Calculated properties

| crystal | symmetry | experiment | method | result |
|---|---|---|---|---|
| LiMgTaO4 | Imma, No. 74 | - | r2SCAN | formation energy -2.9 eV/atom |
| NiNbO3F | Cc, No. 9 | - | r2SCAN+U | cell volume per atom 11 Å^3/atom |
| Na2SO4 | I-42m, No. 121 | - | HSE06 | calculated band gap 6.6 eV |
| MgVICl3 | C2/m, No. 12 | - | r2SCAN+U | calculated band gap 3.3 eV |
| Zr2FeAl3 | R-3m | - | PBE | cell volume per atom 17 Å^3/atom |
| YbTaB2 | Amm2, No. 38 | - | r2SCAN | ρ 11.23 g/cc; energy relative to competing phases 252 meV per atom; E_coh per atom 5.97 eV/atom; Fermi-level density of states 0.83 per eV per atom |
| Sc3Fe4AlGe | I212121 | - | r2SCAN | formation energy -0.3 eV/atom |
| HfZrSe2S2 | P3m1, No. 156 | - | r2SCAN | ε∞ (r2SCAN) 9.11 |
| BaCaIrH5 | P4/nmm, No. 129 | - | evGW0 from PBE | smallest direct gap from eigenvalue self-consistent GW0 1.07 eV |
| K2NiF4-type La2NiO4 | - | La2NiO4 (Fmmm): density = 7.02 g/cm³ (powder, 298 K, from literature cell parameters, X-ray density) | r2SCAN+rVV10 | ρ 7.16 g/cc; energy relative to competing phases -13 meV per atom; E_coh per atom 6.57 eV/atom |
| Ti5Cu4As4 | I4/m | - | r2SCAN | formation energy -0.7 eV/atom |
| KAg3Cd(CN)6 | P312, No. 149 | - | HSE06 | calculated band gap 3.6 eV |